Calculated properties

PBEsol on HSE06 geometries gives the (Oᵢ + Ti_{Si}) complex in 4H-SiC (#186) (4H polytype, charge +1, spin 1/2, on the quasi-cubic site of Si, about Cs symmetry, nucleus: Si with 4 C at 1.87 to 1.91 Å, 4.75 Å from the atom with the most spin) (remark: the isotropic part lacks core polarization) an A_iso(²⁹Si) of -16.3 MHz and an anisotropic HF interaction constant b for ²⁹Si (defined by A∥ = a + 2b) of -3.74 MHz.
DD-PBE0 on HSE06 geometries gives Ti on Hf's site next to Y on Hf's site in HfO2 (Pca21) (charge 0, spin 1/2, about C1 symmetry, nucleus: Hf with 7 O at 2.04 to 2.22 Å, 3.19 Å from the atom with the most spin) (remark: a lower, rearranged state exists; the electron may be partly the host's own) a spin density integrated over the atom's Voronoi cell of -0.004 electrons.
rev-vdW-DF2 gives AlH(CH₃)Cl* on Al/Cu-terminated θ-CuAl₂(101) a nearest surface Cu distance from adsorbate Al of 2.42 Å, a minimum Al-Al bond length between adsorbate and surface of 2.78 Å, a nearest surface Al distance from adsorbate Cl of 2.44 Å, a nearest surface Al distance from adsorbate H of 1.76 Å, a r(Al–C) within the adsorbate of 1.96 Å and a r(C–H) within the adsorbate of 1.10 Å.
dielectric-dependent r2SCAN hybrid on r2SCAN geometries gives N-site F at an a-type TED in GaN (#186) (Burgers vector 1/3⟨11-20⟩, line along [0001], glide plane (1-100), core structure: 8 ring, one defect per 10.4 Å of line) (remark: the same calculation in r2SCAN missed its lab check in Si; the clean core has a lower form, which was corrected for; the core shifts or is rebuilt, so it depends on the defects' spacing) a dislocation binding energy with the Fermi level at the middle of the band gap, positive if attractive, defect charge +2 in the bulk and 0 at the dislocation core of 2.49 eV.
a mean-field microkinetic model on RPBE//rev-vdW-DF2 (worse than guessing on published processes) gives Ir-on-Ir(100) thermal ALD (Ir(hfac)(CO)₂ → H₂O) (doses: 10 Pa for 2 s then 100 Pa for 10 s, with 5 s purges, hfac: hexafluoroacetylacetonate) (remark: this model missed its lab check; the model has no sink for the precursor's carbon, so any that stays limits growth; no growth of Ir; that may be false, as this functional puts deposition too far uphill) a net Ir loading per cycle at T = 100 °C of 0.0086 atoms/nm².
r2SCAN-D4/SMD//B3LYP-D4 gives the wet-etch step in which HF in water breaks the Al-Sb bond of the AlSb cluster model AlCl₂(H₂O)-SbH₂ (1 M etchant, 3 more waters treated explicitly, bond from the metal to the incoming group forms first) (remark: this method missed its lab check; the metal has fewer neighbors than in many solids, so may react far more easily than its film; the metal may hold too few waters; ωB97M-V's barriers on metals are below measured ones) a ΔG‡ at 25 °C (maximum rise in G from the reactants or any prior minimum) of 38.5 kJ mol⁻¹ and a log10 of the pseudo-first-order Eyring rate constant per bond in s⁻¹ at 25 °C and 1 mol/L etchant of 6.1.
rev-vdW-DF2 predicts that dissociation of adsorbed TaBr₅ into TaBr₄* and Br* on Al-terminated Al₃Ta(110) bearing 7.2 CH₃ per nm² (surface cell area 1.4 nm²) (remark: this method missed its lab check on clean surfaces' barriers; the layer has a lower arrangement that the search missed; the layer rearranges into a lower form than its reference; no saddle was found on the path; it binds differently on the clean surface) has a highest energy along the proposed pathway minus the clean-surface value, both relative to the gas phase of 2.49 eV.
r2SCAN ΔSCF on r2SCAN+rVV10 geometries predicts that a surface Ti atom (bonded to 5 N and H; 0.2 Å below the adsorbate-free surface's top heavy atom) beside the adsorbed product of the step Ta(NtBu)(NEt2)3 → Ta(NtBu)(NEt2)2* + NEt2* on bare TiN(100) surface (surface concentration Γ = 0.86 nm⁻²) (remark: its lab check passed, but had no case like this; the product may have lower forms) has a Ti 2p3/2 core-level shift with respect to the substrate line of -0.03 eV, an initial-state part of BE(Ti 2p3/2) − BE(substrate Ti 2p3/2) of 0.01 eV and a Ti 2p3/2 core-level shift from the substrate line (final-state part only) of -0.04 eV.
r2SCAN+rVV10 predicts that WZ Al₀.₆₇Sc₀.₃₃N(0001) between (0001)-oriented ruthenium plates with no voltage across them (t = 10 cation layers, cation-ordered alloy (minority species in zigzag chains), Ru (hcp) lattice-matched to the film by straining the metal, abrupt monodomain model) (remark: not checked against measurements) has a minor principal strain imposed on the electrode to fit the film (positive in tension) of 0.3 % and a first principal strain ε_1 of the electrode lattice-matched to the film (tension positive) of 0.8 %.
r2SCAN+rVV10 on rescaled r2SCAN geometries gives one carbon atom captured by a single vacancy in Os (#194) (carbon with 5 Os in its first coordination shell) (remark: not checked against measurements) a vacancy trapping energy of interstitial carbon neglecting zero-point energy (positive when trapping is favorable) of 1.88 eV and a C–vacancy binding energy (relative to interstitial C, positive for attraction, with r2SCAN ZPE correction) of 1.90 eV.
PBEsol on HSE06 geometries predicts that the (Si_{N} + Ge_{Si}) complex in beta-Si₃N₄ (charge state +2, total spin 1/2, N site with CN = 3 (avg. N–Si 1.74 Å), point group ≈ Cs) has a spin population summed over all Ge atoms of 0.28 electrons, a spin population summed over all N atoms of 0.36 electrons and a spin population summed over all Si atoms of 0.36 electrons.
r2SCAN ΔSCF on HSE06 geometries gives an O atom (bonded to 2 Si at 1.63 to 1.66 Å with an angle of 137°; 3.3 Å from the defect's centre; 0.8 Å into the amorphous SiO2 from the interface) at interstitial H (charge 0; spin moment 1 μB; 2.0 Å into the amorphous SiO2 from the interface) in a stack of SiO₂/Si(111) stack (remark: atoms' shifts narrowly missed their lab check; one small model of the interface; the mean of any spin-split line; a bond of the stack has broken) a ΔE_B(O 1s) relative to the same atom in the defect-free system of 0.01 eV.
optB86b-vdW on r2SCAN geometries gives interstitial Sb in WC (P-6m2) (remark: not checked against measurements; it pushes an atom of C off its site) a solution energy of Sb relative to bulk Sb of 12.76 eV.
r2SCAN+rVV10 gives zinc and molybdenum co-doped zinc blende GaN, 37.5 at.% Zn and 12.5 at.% Mo on the cation sublattice (unstressed, disorder represented by a single Ga₂₄Zn₁₈Mo₆N₄₈ quasirandom cell) an ECN of N of 3.7 and a mean bond distance of N to its bonded neighbours of 1.951 Å.
PBE0-D3(BJ) on r2SCAN+rVV10 geometries predicts that the reaction S-S + HCl → S-Cl + H-S of one molecule with one S-S bond in glassy GeS₂ (at one typical 2.06 Å bond, attacked S bonded to 1 S and 1 Ge, leaving S bonded to 1 S and 1 Ge at 100° to the bond) (remark: a learned potential made the glass; the molecule splits at another bond first) has a calculated supercell band gap at Γ in the product state of 2.83 eV.
r²SCAN gives the 11 O atoms (those within 4 Å of the defect) at an O vacancy (charge +2; the missing O was bonded to 1 In and 3 Zn; nearest metals Zn at 2.0 Å, Zn at 2.1 Å, Zn at 2.5 Å, In at 2.8 Å and In at 2.9 Å) in amorphous oxide of In and Zn in the atomic ratio 1:2 (remark: not checked against measurements; a learned potential made the glass; includes a lasting rearrangement of the glass; without the cell's charged background, about 0.2 eV higher per unit of positive charge) a mean O 1s ΔBE (initial state, same atoms, defective minus defect-free) of 0.33 eV.
PBEsol on HSE06 geometries predicts that the (W_{Hf} + Mg_{Hf}) complex in ZrHfO₄ (#7) (polar orthorhombic phase, Hf and Zr in alternate (001) planes, charge +1, spin 1/2, about C1 symmetry, nucleus: Hf with 7 O at 2.02 to 2.28 Å, 2.28 Å from the atom with the most spin) has a spin density integrated over the atom's Voronoi cell of -0.010 electrons.
r2SCAN+rVV10 predicts that the etch step (*O)3SiF + HF(g) + H2O(g) → (*O)2SiF2 + *OH + H2O(g) (HF breaking the Si-O back bond, with H2O as the proton's relay; biaxially strained by +4%) on hydroxylated α-cristobalite SiO₂(101) surface with a single-silanol density of 4.9 OH/nm² (1.76 nm² surface cell) (remark: not checked against measurements) has a co-adsorption energy of both molecules before reaction (negative if bound) of -1.43 eV, an E_rxn, isolated reactants to isolated products of -0.41 eV, a reaction energy from the separated reactants to the separated products, at the best site found of -0.55 eV, an energy of the adsorbed product state with respect to the separated reactants of -1.09 eV and a desorption energy (E_des) of the gas-phase product of 0.68 eV.
HSE06-D3(BJ)//r2SCAN+rVV10 gives the etch step (*Ge)2(*GeH)SiF + HF(g) + H2O(g) → (*Ge)(*GeH)SiF2 + *GeH + H2O(g) (HF breaking the Si-Ge back bond, with H2O as the proton's relay) on H/Si₀.₅Ge₀.₅(100)-(2×1) at a coverage of one H on each dimer atom (cleavage of the 2.39 Å bond of the Si initially coordinated by F at 1.61 Å and Ge at 2.38, 2.39 and 2.45 Å, cell area 1.22 nm²) (remark: its k-points omit Γ, so the gap may be too wide; one random arrangement of the alloy) a calculated E_g of the thin slab before reaction, surface states included of 2.03 eV, a vacuum-aligned HOMO level of the starting slab of -5.44 eV, a lowest unoccupied level of the slab relative to the vacuum level before reaction of -3.41 eV, a calculated gap between the highest occupied and lowest unoccupied levels of the thin slab, surface states included, after the step and loss of any gaseous product of 2.15 eV, an E_HOMO − E_vac of the slab (after the step, any gaseous product desorbed) of -5.62 eV and a lowest unoccupied energy level of the slab relative to vacuum after the reaction step and removal of any gaseous product of -3.47 eV.
optB88-vdW on rev-vdW-DF2 geometries gives an ordered monolayer of the alcohol C8H18O (R-OH → RO* + H*, R = octyl, H* on a surface anion) on clean (101) facet of anatase-phase TiO₂ (coverage 3.45 molecules nm⁻², 2 per surface cell) (remark: this kind of calculation missed its lab check; such changes were mostly too negative; protons moved, so the layer isn't quite the equation's product) a coating-induced work function change Δφ from the vacuum level shift under flat-band conditions of -1.83 eV.
harmonic transition-state theory on RPBE//rev-vdW-DF2 gives Ti(CH₃CH(CH₂)O)* → Ti* + CH₃CH(CH₂)O* on Ti₅Si₃(0001) (mixed Si/Ti termination) (remark: the program warned about an electronic state; the barrier may be too low, as DFT didn't follow the whole path) a common logarithm of the rate constant of the back reaction in s⁻¹ per site, at 300 °C and unit coverages of 6.6.
PBE0-D3(BJ)/SMD//B3LYP-D4 gives HF₂⁻-induced splitting of the Ti–N bond in the oxidized titanium nitride surface model TiF₃-NHTi(OH)₃ under aqueous conditions (1 M etchant, 3 more waters treated explicitly, bond from the metal to the incoming group forms first) (remark: this method missed its lab check; the change with temperature is unreliable; the metal has fewer neighbors than in many solids, so may react far more easily than its film; the metal may hold too few waters; ωB97M-V's barriers on metals are below measured ones; forms with a further bridge, which can be much lower, were left out) a log10 of the pseudo-first-order Eyring rate constant per bond in s⁻¹ at 80 °C and 1 mol/L etchant of 6.0.
HSE06 band edges on the r2SCAN+rVV10 line-up predicts that a shorted MIM structure with nickel-terminated NiAl(001) plates and a (001)-oriented P4mm KNbO₃ insulator (16 cation planes thick, ending in NbO₂ below and KO above, CsCl-type NiAl strained to fit the film, abrupt single-domain model, polarized toward the top interface) (remark: this method missed its lab check; sensitive to the k-mesh; carriers spilled into the film in r2SCAN+rVV10, so barriers and fields reflect a pinned band edge, not the interface) has an n-type Schottky barrier with polarisation pointing away from the interface of 0.14 eV, an electron Schottky barrier height with polarization pointing toward the interface of 0.00 eV, a hole Schottky barrier height with polarization pointing away from the interface of 2.77 eV and a hole barrier height for polarization directed toward the interface of 2.91 eV.
r2SCAN+rVV10 gives Hf₀.₅Zr₀.₅O₂:Sc,F (antipolar Pbca, Sc = 3.12% of cations, F = 1.56% of anions) (unstressed, disorder represented by a single Zr₁₆Hf₁₅ScO₆₃F quasirandom cell) a mean net Bader charge of Sc of 2.14 e, a mean net Bader charge of Hf of 2.73 e, a mean net Bader charge of Zr of 2.69 e, a mean net Bader charge of O of -1.35 e and a mean net Bader charge of F of -0.82 e.
HSE06 ΔSCF gives a Ga atom (bonded to 3 N at 1.89 Å; 4.4 Å from the defect's centre; 1.0 Å into the Al0.25Ga0.75N from the interface at the metal face (0001) of Al0.25Ga0.75N) at interstitial H (charge +1; 1.8 Å into the amorphous Si3N4 from the interface at the metal face (0001) of Al0.25Ga0.75N) in a stack of Si₃N₄/Al₀.₂₅Ga₀.₇₅N system (polar Al₀.₂₅Ga₀.₇₅N orientations) (remark: atoms' shifts narrowly missed their lab check; one small model of the interface; includes a wider rearrangement of the stack; a bond of the stack has broken) a ΔE_B(Ga 2p) relative to the same atom in the defect-free system of 1.31 eV.
RPBE on r2SCAN geometries gives vacancy-mediated copper diffusion in ZrSi₂ (#63) (substitutional on the Zr site, bound to V_Zr, lattice parameters c < a < b) (remark: not checked against measurements) a solute–vacancy binding energy (positive = attractive) of -0.08 eV.
r²SCAN gives an O atom (bonded to 2 Ga and 1 Zn; 3.20 Å from the defect) at an O vacancy (charge +2; the missing O was bonded to 2 Ga and 1 Zn; nearest metals Zn at 2.6 Å, Zn at 3.0 Å, Ga at 3.1 Å, Ga at 3.2 Å and Ga at 3.6 Å) in amorphous oxide of Ga and Zn in the atomic ratio 2:1 (remark: not checked against measurements; a learned potential made the glass; without the cell's charged background, about 0.2 eV higher per unit of positive charge; with the core hole its sign may differ) an initial-state O 1s core-level binding energy shift relative to the O average in the defect-free film of 1.05 eV and an initial-state chemical shift of the O 1s XPS binding energy from the same atom's defect-free value of 0.29 eV.
HSE06 on r2SCAN geometries gives an O atom (bonded to 1 In and 2 Ga at 1.82 to 2.22 Å) in amorphous In-Ga-Zn oxide (In:Ga:Zn = 1:4:1) (defect-free, quenched sample 4) (remark: such values missed their lab check; a learned potential made the glass) a ¹⁷O quadrupole coupling C_Q (eQV_zz/h) of 4.48 MHz.
r2SCAN+rVV10 predicts that the reaction La-O + CH3OH → La-OCH3 + H-O of one molecule with one La-O bond in glassy LaAlO₃ (at a single 2.45 Å bond chosen for a low-lying transition state, where the attacked La has 7 O neighbours and the leaving O has 1 Al and 2 La neighbours at 96° and 122° to that bond, in the product) (remark: a learned potential made the glass; other bonds change too; the molecule falls apart with no barrier; the attacked bond doesn't fully break) has a La–O distance for the scissile bond (attacked to departing atom) of 2.78 Å, a La(attacked)–O(molecule) distance of 2.54 Å, a r(O_mol···H_transferred) of 1.60 Å and a distance between the leaving O and the transferred H of 1.01 Å.
HSE06 on r2SCAN geometries predicts that an O atom (bonded to 3 Ga; 3.81 Å from the defect) at an O vacancy holding one H (charge -1; as H on metal; the missing O was bonded to 1 In and 2 Ga; nearest metals Ga at 1.4 Å, Ga at 1.6 Å, In at 2.4 Å, Ga at 2.9 Å and Ga at 3.4 Å) in amorphous oxide of In and Ga in the atomic ratio 1:5 (remark: such values missed their lab check; a learned potential made the glass; metals trap two of the electrons, and in HSE06 such forms are almost never as stable as charge +1) has a ¹⁷O quadrupole coupling C_Q (eQV_zz/h) of 4.83 MHz.
r2SCAN+rVV10//rev-vdW-DF2 gives NiCl on Al/Ni-terminated NiAl(110) with 22.4 preadsorbed Ni atoms per nm² (surface cell area 0.94 nm²) (remark: the same calculation in rev-vdW-DF2 missed its lab check on clean surfaces; the surface itself rearranges; may include the slab's own magnetism; the layer rearranges into a higher form than its reference, and a lower one may exist; an adsorbed state may be short-lived) a formation energy E_f with respect to solid nickel and gaseous HCl and H₂ of -1.31 eV and a weakening of adsorption relative to the clean surface (positive if weaker) of -0.92 eV.
r2SCAN ΔSCF predicts that an In atom (with a share of the trapped electrons; neighbours O at 2.09, 2.14, 2.15 and 2.20 Å; nearest metal In at 2.77 Å; 5.42 Å from the defect) at interstitial H (charge -1; as a hydroxyl; nearest metals Ga at 2.5 Å, Ga at 2.5 Å, In at 2.6 Å, In at 2.7 Å and In at 2.8 Å) in amorphous indium gallium zinc oxide with an atomic ratio of In:Ga:Zn = 4:1:1 (remark: not checked against measurements; a learned potential made the glass; the structure isn't a minimum in HSE06; metals trap two of the electrons, and in HSE06 such forms are almost never as stable as charge +1; without the cell's charged background, about 0.2 eV higher per unit of positive charge) has an E_B(In 3d) − ⟨E_B(In 3d, defect-free film)⟩ of -0.24 eV.